DFT results

HSE06 ΔSCF on r2SCAN+rVV10 geometries run on α-cristobalite SiO₂(101) with 4.9 Q³ silanols/nm², C atom (in C3H9OSi; bonded to 3 H and Si; one of 2 alike) of the adsorbed product of the step O-SiMe3* + H2O2 → O-SiMe2(OMe)* + H2O (earlier: SiMe3(NMe2) binds at O-H and loses NMe2 as HNMe2), adsorbed at an areal density of 0.61/nm² (remark: not checked against measurements; the product may have lower forms) finished: core-level C 1s binding-energy shift (relative to C bonded to 3 H and Si in gaseous SiMe3(NMe2)) = 0.19 eV